optB88-vdW on rev-vdW-DF2 geometries run on 4H-SiC(0001), with one OH on each top Si atom, ordered monolayer of the silanetriol C11H24O3Si (O-H* + R-Si(OH)3 → O-Si(OH)2R* + H2O, R = undec-10-enyl), 3.49 molecules per nm², 2 per cell (remark: not checked against measurements; on the hexagonally stacked one of this polytype's two terraces; the silanes aren't cross-linked) finished: per-molecule reaction energy ΔE_r (from the uncoated surface and gaseous reactant, ΔE_r < 0 favorable) = -1.61 eV
optB88-vdW on rev-vdW-DF2 geometries run on pristine (110) face of RuAl, ordered monolayer of the carboxylic acid C12H25NO2 (R-COOH → RCOO* + ½ H2, R = 11-aminoundecyl), 3.19 molecules per nm², 2 per cell (remark: not checked against measurements; r2SCAN+rVV10's magnetism here may be an artefact) finished: per-molecule reaction energy ΔE_r (from the uncoated surface and gaseous reactant, ΔE_r < 0 favorable) = -2.67 eV
r2SCAN+rVV10 on rev-vdW-DF2 geometries run on bare TiO2(110) in the rutile structure, ordered monolayer of the alcohol C18H38O (R-OH → RO* + H*, R = octadecyl, H* on a surface anion), 2.61 molecules per nm², 1 per cell (remark: not checked against measurements; sensitive to the slab's thickness) finished: per-molecule reaction energy ΔE_r (from the uncoated surface and gaseous reactant, ΔE_r < 0 favorable) = -2.71 eV
optB88-vdW on rev-vdW-DF2 geometries run on unpassivated (010) face of β-Ga2O3, ordered monolayer of the sulfonic acid C10H5F17O3S (R-SO3H → RSO3* + H*, R = 1H,1H,2H,2H-perfluorodecyl, H* on a surface anion), 2.91 molecules per nm², 2 per cell (remark: not checked against measurements; the uncoated surface has a lower, rebuilt form) finished: per-molecule reaction energy ΔE_r (from the uncoated surface and gaseous reactant, ΔE_r < 0 favorable) = -4.07 eV
optB88-vdW on rev-vdW-DF2 geometries run on pristine (110) face of RuO2, ordered monolayer of the sulfonic acid C6H6O3S (R-SO3H → RSO3* + H*, R = phenyl, H* on a surface anion), 5.1 molecules per nm², 2 per cell (remark: not checked against measurements; r2SCAN+rVV10's magnetism here may be an artefact; not every molecule is bonded to the surface; without spin, though the layer may be magnetic) finished: per-molecule reaction energy ΔE_r (from the uncoated surface and gaseous reactant, ΔE_r < 0 favorable) = -2.03 eV
optB88-vdW on rev-vdW-DF2 geometries run on pristine (110) face of NiAl, ordered monolayer of the carboxylic acid C7H5F9O2 (R-COOH → RCOO* + ½ H2, R = 1H,1H,2H,2H-perfluorohexyl), 2.89 molecules per nm², 1 per cell (remark: not checked against measurements) finished: per-molecule reaction energy ΔE_r (from the uncoated surface and gaseous reactant, ΔE_r < 0 favorable) = -2.32 eV
BEEF-vdW on rev-vdW-DF2 geometries run on bare Rh(111) surface, ordered monolayer of the carboxylic acid C7HF5O2 (R-COOH → RCOO* + ½ H2, R = pentafluorophenyl), 3.22 molecules per nm², 2 per cell (remark: not checked against measurements) finished: per-molecule reaction energy ΔE_r (from the uncoated surface and gaseous reactant, ΔE_r < 0 favorable) = -0.98 eV, surface work function prior to functionalisation = 5.35 eV
rev-vdW-DF2 run on clean (001) surface of monoclinic WO3, ordered monolayer of the carboxylic acid C12H25NO2 (R-COOH → RCOO* + H*, R = 11-aminoundecyl, H* on a surface anion), 1.84 molecules per nm², 1 per cell (remark: not checked against measurements; protons moved, so the layer isn't quite the equation's product) finished: per-molecule reaction energy ΔE_r (from the uncoated surface and gaseous reactant, ΔE_r < 0 favorable) = -2.12 eV, reaction energy per unit area relative to the uncoated surface and gas-phase molecules (negative = favorable) = -3.9 eV/nm²